Simulation summary

Cd2InSbO6 (R3) by RS-DDH → calculated smallest valence-to-conduction band gap at the same k-point 2.585 eV